According to PBEsol on r²SCAN geometries, vacancy-assisted Sc migration in cubic titanium carbide (Fm$\bar{3}$m, no. 225) (Ti sublattice, paired with V_Ti, rich limits at the elemental references or the onset of spontaneous vacancy formation, other compounds not considered) (remark: the same calculation in r2SCAN missed its lab check; an upper bound; a lower path may be missing; diffusion in real samples may be far faster) has an activation energy for diffusion including vacancy formation in the titanium-rich limit of 10.74 eV and an activation energy for diffusion including vacancy formation in the carbon-rich limit of 10.07 eV.
At the r²SCAN on r²SCAN+rVV10 geometries level, 2H-MoTe$_2$ (P63/mmc) substitutionally doped with technetium to 5.4×10²⁰ cm⁻³ (4.17% of the molybdenum sites) (bulk layered, fixed cell of the undoped crystal (r2SCAN+rVV10), periodic neutral dopants, C2v site, SOC excluded) (remark: not checked against measurements; another form is close in energy, and other methods may prefer it) shows a doping-induced valence band edge shift (aligned at the host cores) of -0.025 eV, a fraction of spectral weight preserved at the valence band edge of 94 %, a Tc character of the VBM of 5.0 %, a valence band edge spin splitting (minority minus majority) of 0.045 eV, an E$_C$(doped) − E$_C$(undoped) with the host cores aligned of -0.028 eV and a spectral weight retained by the conduction band edge of 83 %.
According to DFT-r2SCAN, a Zn atom (bonded to 4 O; 3.41 Å from the defect) at an O vacancy (charge 0; the missing O was bonded to 1 Ga and 3 Zn; nearest metals Zn at 1.4 Å, Zn at 1.8 Å, Zn at 1.9 Å, Ga at 3.0 Å and Zn at 3.4 Å) in Ga-Zn-O in the amorphous phase (Ga:Zn at. ratio 1:5) (remark: such values missed their lab check; a learned potential made the glass; includes a lasting rearrangement of the glass) has a C_Q(⁶⁷Zn) of 31.1 MHz and a quadrupolar asymmetry parameter η$_Q$ of 0.49.
At the r²SCAN molecular dynamics level, the recoil ejection of Si from the surface of Cl-passivated Si(111) (one Cl per top-layer Si) (kick along the outward normal to Si, 4 Si-Si bonds to the surface, 2.83 Å below the highest atom, 1.15 nm² cell at 0 K, one trajectory at 14.1 eV recoil) shows a peak pull-back force F$_{max}$(Si) of 5.05 eV/Å, an upward displacement of the Si atom at maximum force of 1.97 angstrom, a polar emission angle as the Si comes clear of the surface of 19 degrees, a kinetic energy of Si parallel to the surface at the moment of escape of 0.09 eV, a kinetic energy E$_k$ of the slab as the silicon atom comes free of the surface of 2.11 eV and a max atomic displacement (slab atoms, at the time of Si escape) of 0.70 angstrom.
At the binary-encounter-Bethe (BEB) theory on Hartree-Fock orbitals with an ωB97M-V threshold level, gaseous Si(OH)2(OEt) (name: ethoxodihydroxosilicon) (remark: this method missed its lab check) shows a total electron ionization (EI) cross-section maximum of 12.7 Å².
According to DFT-r2SCAN, a slab of N-terminated rocksalt TaN(111) (7 atomic layers) sandwiched between two C11b MoSi$_2$(110) electrodes (bottom/middle/top, surface cell ratio 3:7:3, ε$_{max}$ = 3.3%, in-plane rotation of close-packed rows between adjacent crystals 19° (lower interface), 19° (upper interface)) (remark: an idealized interface; a layer is distorted or partly rebuilt) has a net Bader charge of the lower MoSi$_2$ layer normalised by area of -2.1 e/nm², a net Bader charge per unit area of the TaN of 4.2 e/nm² and an upper-MoSi$_2$ net Bader charge per unit area of -2.0 e/nm².
According to RPBE on rescaled r²SCAN geometries, a C interstitial defect in trigonal diniobium nitride (P$\bar{3}$1m, no. 162) (another low-energy configuration, substitutional C on the N sublattice with the ejected N left off-lattice, C with 6 Nb and 1 N neighbors and 0.14 Å from the closest N site of the perfect crystal) (remark: not checked against measurements; the lowest interstitial has a host atom off its site, which may take a high barrier to reach) has a relative energy above the r2SCAN lowest-energy site, where C has 6 Nb nearest neighbors and host N atoms are relaxed off their lattice sites, no ZPE of 0.04 eV.
At the PBEsol ΔSCF on r²SCAN+rVV10 geometries level, a C atom (in C5H14OSbSeSi; bonded to 3 H and C) of the adsorbed product of the step O-Sb(OEt)2* + Se(SiMe3)2 → O-Sb(OEt)(Se(SiMe3))* + SiMe3(OEt) (earlier: Sb(OEt)3 binds at O-H and loses OEt as EtOH) on α-cristobalite SiO2(101) with 4.9 single silanols per nm² (coverage 0.61 per nm²) (remark: its lab check passed, but had no case like this; the product may have lower forms; less sure, as electrons probably drifted into a level that the hole pulls down) shows a BE(C 1s) relative to E$_{vac}$ of the surface prior to adsorption (single-line experimental calibration) of 290.26 eV.